Computed values

[DFT-PBEsol] Yb-substituted wurtzite GaN (25% cation-site substitution), stress-free, one quasi-random Ga36Yb12N48 cell (remark: not checked against measurements): unit-cell parameter a = 3.324 Å, cell parameter c = 5.252 Å
[r2SCAN+rVV10] O-deficient, Sm-doped monoclinic ZrO₂ (P21/c), 18.8% of cation sites holding Sm and 4.69% of O sites empty for charge neutrality, stress-free, one quasi-random Zr26Sm6O61 cell: Bader charge of Sm (average) = 2.19 e, Bader charge of Zr (average) = 2.67 e, Bader charge of O (average) = -1.35 e
[r2SCAN+rVV10] amorphous SiN:H containing 20 at.% hydrogen (modeled as Si₄₄N₆₂H₂₆), reaction Si-N + H2S → Si-SH + H-N of one molecule with one Si-N bond, at one 1.77 Å bond picked as typical, with the attacked Si bonded to 1 H and 3 N, and the leaving N to 3 Si at angles of 106° and 126° to the bond, before the molecule comes (remark: the glass is a bond-switching model): atoms-in-molecules (AIM) charge on the Si undergoing attack = 2.98 e, Bader charge of the leaving nitrogen = -2.31 e
[PBEsol on HSE06 geometries] 4H-SiC, V_C-V_Si, 4H polytype, charge -1, spin 1/2, on the quasi-cubic site of C and the quasi-cubic site of Si, about Cs symmetry (remark: a mean over unlike nuclei or directions): total spin population on the C atoms = 0.93 electrons, total spin population on the Si atoms = 0.07 electrons
[transition-state theory on rev-vdW-DF2//r2SCAN+rVV10] OH- and NH-terminated β-Si₃N₄(0001) (6.0 OH/nm², 6.0 NH/nm²), reaction O-H* + Mo(C6H6)2 → O-Mo(C6H6)(C6H6·H)*, 1.50 nm² cell, gas at 10 Pa (remark: this method missed its lab check on sticking probabilities; a lower path may exist; the slab has a lower form): E_a(from adsorbed state, 250 °C) in the Arrhenius rate law = 1.43 eV, base-10 logarithm of the unimolecular rate constant from the adsorbed state in s⁻¹ at 250 °C = -1.2, log10(k_rev/s⁻¹) at 250 °C = 4.5
[RPBE//rev-vdW-DF2] CHCHCHCC* dissociation to CCHCHCC* + H* at the (10-11) surface of ruthenium: barrier height from the adsorbed reactant to the transition state = 0.50 eV
[DFT-r2SCAN] amorphous InGaZnO4 of low density (4.75 g/cm³), O atom (bonded to 2 In and 1 Zn; 3.73 Å from the defect) at interstitial H (charge -1; as a hydroxyl; nearest metals Zn at 2.4 Å, In at 2.5 Å, Zn at 2.5 Å, Zn at 2.9 Å and Ga at 3.1 Å) (remark: such values missed their lab check; a learned potential made the glass; metals trap two of the electrons, and in HSE06 such forms are almost never as stable as charge +1): C_Q (e²qQ/h) of ¹⁷O = 4.55 MHz, asymmetry η_Q of the quadrupole coupling tensor = 0.49
[RPBE//r2SCAN+rVV10] Si(111), with one H on each top Si atom, etch step (*Si)GeH3 + HF(g) + H2O(g) → *SiH + GeH3F(g) + H2O(g) (HF breaking the last Ge-Si back bond, with H2O as the proton's relay), 1.15 nm² cell (remark: r2SCAN+rVV10 missed its lab check on barriers; the saddle covers only part of the step): energy barrier from the adsorbed reactants to the transition state = 1.97 eV, transition-state energy relative to the separated reactants = 1.76 eV, reverse barrier from the adsorbed products = 1.89 eV
[r2SCAN+rVV10] rs-MgO (16-f.u. supercell, 1 Mg replaced with Be), (111) film clamped to the lattice of VN, space group Cm, pseudocubic axes a ≤ b ≤ c (remark: this method missed its lab check; r2SCAN+rVV10 missed a lab check of how strain shifts anatase's soft mode): a-axis soft-mode frequency = 427 cm⁻¹, soft phonon frequency for polarization along b = 427 cm⁻¹, soft-mode frequency along the c axis = 387 cm⁻¹, soft-mode fraction of the ionic dielectric constant along a = 0.17, soft-mode fraction of the ionic dielectric constant along b = 0.17, soft-mode fraction of the ionic dielectric constant along c = 0.14
[HSE06 on r2SCAN geometries] ZnO (P63mc) with Si on 2.08% of the Zn sites (8.8×10²⁰ cm⁻³), periodic array of neutral dopants, at the undoped r2SCAN lattice, no spin-orbit coupling (remark: not checked against measurements): penetration of the Fermi level into the rigid conduction band of the undoped host filled with as many electrons = 1.443 eV, density of states at the Fermi energy for a rigid-band model of the pristine host with equal electron density = 2.5e+21 per eV per cm³
[DFT-r2SCAN] m-HfO₂, C_O center, on the O site with 4 Hf neighbours at a mean 2.20 Å, net spin 1 μB at charge -1 and 0 μB at charge -2 (remark: one charge is never the lowest (negative U); this method missed its lab check): charge-state transition level (-1/-2) referenced to the VBM = 2.27 eV, charge-state transition level (-1/-2) under the CBM = 2.32 eV
[r2SCAN-D4//ωB97X-D3(BJ)] the gas-phase dissociative electron attachment e⁻ + P(CF3)2 → P(CF3)⁻ + CF3 (remark: not checked against measurements): thermodynamic threshold energy at 0 K = 0.84 eV